[PBEsol] (100) LaRuNiGa2 surface (P4/nmm, tetragonal), 8.7 Å thick: work function φ = 3.9 eV
[OFR2] Ti3Ru (Cmcm, orthorhombic): density of states within about 0.2 eV of the Fermi energy = 0.949 states/eV per atom
[r2SCAN+rVV10] BaPb2C2O6F2 (R-3m, rhombohedral), 2D slab, 1L: cleavage energy = 0.5 J m⁻²
[r2SCAN] Ta2Nb3C4 (C2/m), neutral Nb interstitial, 27-atom cell: density of states within about 0.4 eV of the Fermi energy = 0.366 states/eV per atom
[optB88-vdW] (110) MgIn2Ga surface (I-4m2, tetragonal), 8.8 Å thick: density of states within about 0.2 eV of the Fermi energy = 0.478 states/eV per atom
[HSE06] (010) Al2NP surface (Cm, monoclinic), 5.2 Å thick: mean NN distance = 1.958 Å, height difference between the highest and lowest nuclei in the film = 4.205 Å, smallest interatomic separation = 1.792 Å
[PBEsol] NdSBr (P21/c, monoclinic): net spin moment = 1.0 μB/atom
[r2SCAN] RuCoNi2Si8 (I4/mmm, tetragonal), neutral Ni_Si center (site 2 of 2), 24-site supercell: average displacement of first-nearest-neighbor atoms away from the defect site = 0.000 Å, maximum host-atom displacement = 0.095 Å
[r2SCAN] (100) Ta2Ge surface (Pnma, orthorhombic), 6.8 Å thick: surface energy γ = 3.0 J m⁻²
[HSE06] Zr3CAs (Cmcm, orthorhombic), P_As center, 1/6 substitution: substitution energy = -0.3 eV
[LDA] awaruite (Ni3Fe), (311) slab, 5.3 Å thick: density of states within about 0.2 eV of the Fermi energy = 1.175 states/eV per atom, spin polarization near the Fermi level = -68.52 %, maximum spin magnetic moment on a single atom = 3.104 Bohr magnetons
[HISS] HfTi2SiC4 (P3m1, trigonal): calculated lowest direct band-gap energy E_dir = 1.838 eV, directionally averaged hole effective mass (harmonic mean) = 1.251 mₑ